r2SCAN+SOC run on AgPdO2 (P2/m) finished: spin splitting of the valence band = 0.00 meV, coefficient α of the SOC-induced valence-band spin splitting = 0.00 eV Å, spin-splitting energy ΔE (CB) = 0.00 meV, linear spin-splitting coefficient of the conduction band = 0.00 eV Å
DFT-r2SCAN run on CaIr2Al5 (Immm) finished: DOS at the Fermi level (SOC included) = 0.41 per eV per atom, binding energy per atom relative to free atoms (SOC included) = 4.83 eV/atom
DFT-r2SCAN run on ZnMnCrS4 (Imma) finished: mean net atomic charge of Zn from Bader analysis = 0.97 e, mean net atomic charge of Mn from Bader analysis = 1.36 e, mean net atomic charge of Cr from Bader analysis = 1.43 e, mean net atomic charge of S from Bader analysis = -0.94 e
DFT-r2SCAN run on Sc2Pt2In (Immm) finished: mean net atomic charge of Sc from Bader analysis = 1.63 e, mean net atomic charge of Pt from Bader analysis = -1.68 e, mean net atomic charge of In from Bader analysis = 0.11 e
DFT-r2SCAN run on C14H12BF2NO2 (Cc) finished: r²SCAN bandgap excluding SOC = 2.24 eV
DFT-r2SCAN run on SrCuIn6 (P4/mmm) finished: ratio of absorption cross-section to particle volume for a small sphere suspended in water at wavelengths of 400 to 700 nm = 11 μm²/μm³, ratio of absorption cross-section to particle volume for a small sphere suspended in water at wavelengths of 700 to 1350 nm = 3.9 μm²/μm³
r2SCAN+rVV10 run on USeCl (P-1) finished: m_e* = 1.50 m0
DFT-r2SCAN run on La2Cu4AlSn3 (P-4m2) finished: theoretical density = 7.36 g/cm^3
DFT-r2SCAN run on Ba2Pd4SnGe3 (P-4m2) finished: ε″ (interband, 3 eV) = 5.4, ε″ (interband, 5 eV) = 7.8
r2SCAN+rVV10 shifted to the HSE06 gap run on technetium heptoxide (Tc2O7) (Pbca) finished: n (E ∥ a, λ = 589 nm) = 2.28, refractive index at 589 nm for light polarized along b = 2.26, real part of the refractive index for E ∥ c at 589 nm = 2.38
r2SCAN shifted to the HSE06 gap run on Na2Eu(CO3)F3 (Pbca) finished: refractive index n (λ → ∞) = 1.58, ε_inf = 2.49, refractive index n (λ = 589 nm) = 1.63, long-wavelength Δn = 0.156, birefringence at a wavelength of 589 nm = 0.219, V_d = 9.6
r2SCAN+U run on K2NiPd3F12 (P1) finished: calculated energy gap = 0.63 eV
DFT-r2SCAN run on W2Mo (C2/m) finished: D(E_F) = 0.42 per eV per atom
DFT-r2SCAN run on Rh2CuZn3 (Cmmm) finished: bulk elastic modulus = 172 GPa
DFT-r2SCAN run on Sc2Cu4Ga3Al (P-4m2) finished: ratio of absorption cross-section to particle volume for a small sphere suspended in water at wavelengths of 400 to 700 nm = 19 μm²/μm³, ratio of absorption cross-section to particle volume for a small sphere suspended in water at wavelengths of 700 to 1350 nm = 5.4 μm²/μm³
r2SCAN+rVV10 run on ZnTiF6·6H2O (R-3) finished: calculated E_g^dir = 3.65 eV